a learned potential, harmonic, on a structure that the potential relaxed and DFT didn't gives Mo$_{7}$O(P$_{2}$O$_{7}$)$_{6}$ [P1] a lowest zone-center optical phonon frequency (MLIP, imaginary shown as negative) of 57 1/cm, a ML-potential frequency of the top Gamma-point phonon excluding the LO shift of 1252 1/cm, a lowest phonon frequency at cell-doubling wavevectors from a machine-learning potential (negative if imaginary) of 32 1/cm, a frequency of the most unstable phonon mode with a machine-learned interatomic potential (negative, or 0 if all modes are stable) of 0 1/cm, a maximum phonon frequency (machine-learning potential) of 1253 1/cm and an average vibrational frequency calculated with a machine-learned force field of 520 1/cm. a learned potential, harmonic, on a structure that the potential relaxed and DFT didn't gives BaMg2P2 [I4/mmm] (element: Ba) a lowest zone-center optical phonon frequency (MLIP, imaginary shown as negative) of 67 1/cm, a ML-potential frequency of the top Gamma-point phonon excluding the LO shift of 357 1/cm, a lowest phonon frequency at cell-doubling wavevectors from a machine-learning potential (negative if imaginary) of 37 1/cm, a frequency of the most unstable phonon mode with a machine-learned interatomic potential (negative, or 0 if all modes are stable) of 0 1/cm, a maximum phonon frequency (machine-learning potential) of 396 1/cm and an average vibrational frequency calculated with a machine-learned force field of 213 1/cm. a learned potential, harmonic, on a structure that the potential relaxed and DFT didn't predicts that CsLiHgCl$_{4}$ [I$\bar{4}$] has a lowest zone-center optical phonon frequency (MLIP, imaginary shown as negative) of 41 1/cm, a ML-potential frequency of the top Gamma-point phonon excluding the LO shift of 346 1/cm, a lowest phonon frequency at cell-doubling wavevectors from a machine-learning potential (negative if imaginary) of 20 1/cm, a frequency of the most unstable phonon mode with a machine-learned interatomic potential (negative, or 0 if all modes are stable) of 0 1/cm, a maximum phonon frequency (machine-learning potential) of 381 1/cm and an average vibrational frequency calculated with a machine-learned force field of 143 1/cm.